First-principles data

Cl_O in amorphous In-Ga-Zn-O (In:Ga:Zn = 1:3:6), Fermi level at the conduction band edge, reference states ½Cl2 and ½O2, oxygen site with original nearest neighbors Ga (1.82 Å) and Zn (1.87, 1.94 Å)
functional: r2SCAN
remark: a learned potential made the glass; not checked against measurements; one site in one model
formation energy (charge +1): 1.82 eV

O vacancy holding one H in amorphous Ga-Zn oxide (Ga:Zn = 1:2), averaged over 4 sites coordinated by 2 Ga and 1 Zn, EF at the CBM, referenced to ½O2 and ½H2
functional: HSE06
remark: a learned potential made the glass; not checked against measurements; some of its traps are shallow in r2SCAN, and may ionise in a larger cell
formation energy (charge -1): 4.67 eV

O interstitial in amorphous In-Ga-Zn-O (In:Ga:Zn = 1:2:1), at a site where it rests at charge 0 as a peroxide ion, with O bonded to Ga at 1.87 Å, Zn at 2.22 Å, and O bonded to Zn at 1.96 Å, In at 2.15 Å, Fermi level at the conduction band minimum, against ½O2
functional: r2SCAN
remark: a learned potential made the glass; not checked against measurements, and a related check on crystals missed; one site in one model
formation energy (charge 0): 1.08 eV
formation energy (charge -2): -0.58 eV

cyclo[C(CHC)CHCHCHCH] adsorbed on Rh(111) precovered with 3.0 I per nm², cell cross-section 1.01 nm^2
functional: r²SCAN+rVV10//rev-vdW-DF2
remark: the same calculation in rev-vdW-DF2 missed its lab check on clean surfaces; the slab's lower magnetic state isn't used
formation energy (against CH4(g) and H2(g)): 7.20 eV
change in adsorption energy from the clean surface (positive if weaker): 0.47 eV